{"compound": "PdS2", "space_group": "C2/m, #12", "method": "r2SCAN + spin-orbit coupling", "remark": "The undoped crystal's own electrons and holes change the coefficient by 10 μV/K or more up to 10¹⁹ per cm³ at 300 K, up to 10²⁰ at 600 K and up to 10²⁰ at 900 K, and the second set's often at heavier doping and lower temperature too. Those values, of which some even have their sign reversed, hang on the gap, and on giving electrons and holes the same relaxation time. r2SCAN usually makes a gap too narrow. HSE06 gives these bands a gap of 0.84 eV", "intrinsic carrier concentration n_i at room temperature [cm⁻³]": 1.4e+18, "intrinsic carrier concentration n_i at T = 600 K [cm⁻³]": 2.4e+19, "intrinsic carrier concentration n_i at T = 900 K [cm⁻³]": 8.6e+19}
{"compound": "zinc-blende InSb", "space_group": "F-43m, #216", "method": "r2SCAN + spin-orbit coupling", "remark": "The undoped crystal's own electrons and holes change the coefficient by 10 μV/K or more up to 10¹⁹ per cm³ at 300 K, up to 10¹⁹ at 600 K and up to 10¹⁹ at 900 K, and the second set's often at heavier doping and lower temperature too. Those values, of which some even have their sign reversed, hang on the gap, and on giving electrons and holes the same relaxation time. r2SCAN can close a real gap. HSE06 gives these bands a gap of 0.12 eV", "intrinsic carrier concentration n_i at room temperature [cm⁻³]": 3.4e+17, "intrinsic carrier concentration n_i at T = 600 K [cm⁻³]": 1.4e+18, "intrinsic carrier concentration n_i at T = 900 K [cm⁻³]": 3.9e+18}